DFT results

We ran DFT-PBE on trigonal V2B5O10 (P321) and found that its net magnetic moment μ is 0.3 Bohr magnetons per atom.
We ran r2SCAN+rVV10 on orthorhombic VKOF3 (Amm2) and found that its crystallographic density D_x is 3.04 g/cm3, its energy above the convex hull of competing phases is 48 meV atom⁻¹ and its cohesion energy is 4.97 eV/atom.
When Na4Fe5O10 (P-1) is calculated with r2SCAN+U (remark: the magnetic order is undecided), the maximum local magnetic moment is 3.96 μB, the net magnetization is 0.22 T and the magnetic energy difference ΔE = E_other − E_FM (lowest-energy other order) is -3.2 meV per magnetic atom.
When MnTiF6 (R-3) is calculated with r2SCAN+U, the crystallographic density D_x is 3.21 g/cm3 and the energy above the convex hull of competing phases is -68 meV atom⁻¹. In the lab, MnTiF6 (VF3 type, R-3c) shows a density of 3.09 g/cm³ (powder, X-ray density).
When monoclinic CoLi2F5 (C2/c) is calculated with r2SCAN+U, the crystallographic density D_x is 3.42 g/cm3 and the energy above the convex hull of competing phases is 4 meV atom⁻¹.
When monoclinic MoO3 (Pm) (orbitals: Mo O) is calculated with r2SCAN+rVV10, the depth of the highest occupied state below the vacuum level in an isolated layer is 7.83 eV, the vacuum level difference across the freestanding monolayer is 1.77 eV, the calculated bandgap difference ΔE_g (isolated layer minus bulk crystal) is 0.00 eV, the net magnetic moment per unit area of a freestanding monolayer is 0 μB per nm² and the energy per unit area required to peel a layer from the bulk is 33.7 meV/Å^2.
When tetragonal BeMnBaAs2 (I-4m2) is calculated with r2SCAN linear response, mean field, the molecular-field Néel point from a linear-response calculation is 753 K.
We ran r2SCAN+rVV10 on orthorhombic PdK4P2Cl2 (Ima2) and found that its energy above the convex hull of competing phases is 55 meV atom⁻¹.
When triclinic YSbAs (P-1) is calculated with DFT-r2SCAN, the volume per atom is 25 Å³/atom.
We ran DFT-r2SCAN on tetragonal OsCaKO4 (P4/nmm) and found that its E_form is -2.0 eV/atom.
When TlLu6Sc5O18 (Cm) is calculated with DFT-HSE06, the volume per atom is 13 Å³/atom.
When tetragonal CrRaFrF5 (I4/mmm) is calculated with r2SCAN+U+rVV10, the E_form is -3.3 eV/atom.
We ran rev-vdW-DF2 on rhombohedral SbSBr (R-3m) and found that its net magnetic moment μ is 0.0 Bohr magnetons per atom.
When hexagonal GaMoTi (P6_3/mmc) (no spin) is calculated with DFT-r2SCAN, the E_form is -0.4 eV/atom.
When rhombohedral FeLaO3 is calculated with r2SCAN+U fit to orders, Monte Carlo, the Néel point from a spin-model fit to magnetic orders is 642 K. When FeLaO3 (perovskite, Pnma) is measured, the Néel temperature is 738 K (Fe sublattice ordering, slightly canted).
We ran DFT-r2SCAN on cubic NaK3At4 (Pm-3m) and found that its net magnetic moment μ is 0.0 Bohr magnetons per atom.